Calculated properties

With r²SCAN+rVV10, we obtain for La5Te3 (space group P63/mcm) a share of the equilibrium shape on {0001} of 0.0 %.

Calculations on TlBa6Ru4NbO18 (space group P-3m1) (face: (0 0 1)) with r²SCAN+rVV10 yield a share of the equilibrium shape on {0001} of 65 %.

With r²SCAN+rVV10, we obtain for D019 WIr3 (space group P63/mmc) (face: (0 0 1)) a share of the equilibrium shape on {0001} of 13 %.

With r²SCAN, we obtain for TbNi4B (space group P6/mmm) a share of the equilibrium shape on {0001} of 10 %.